Computed values

According to DFT (PBEsol), CdZnO<sub>2</sub> (11-20) (R3m) (3.4 Å film) has a surface energy of 0.78 J/m².

In the lab, NbC (Fm-3m) shows a mean surface energy of 2.35 J/m². According to DFT-LDA, B1 NbC (001) (13.4 Å film) (remark: doubtful: it includes the strain energy of another functional's geometry) has a surface energy of 1.83 J/m².